Simulation summary

At the PBEsol level, Li₄Ti₄Pt₄AlGa₃ in I4mm (remark: doubtful: the cell and its end members may not have kept one structure) shows an excess enthalpy over a mechanical mixture of P4/nmm LiTiPtGa and P4/nmm LiTiPtAl of 0.989 meV/atom.